First-principles data

Task: estimate the SG4 result for Pd3Se4 (C2/m).
Answer: density of states within about 0.2 eV of the Fermi energy 0.472 states/eV per atom

Q: What does r²SCAN-L give for FePt$_{4}$Pd (P4/mmm) (moments aligned in the same direction)?
A: The theoretical E$_{g}$ is 0.00 eV.

Q: What does r2SCAN give for BaTl2O4 (Cmcm) (+0.5% uniaxial strain along [001])?
A: The average volume per atom is 15.8 A^3/atom.

Task: estimate the r²SCAN-L result for ScGaN$_{2}$ (R$\bar{3}$m).
Answer: theoretical E$_{g}$ 1.67 eV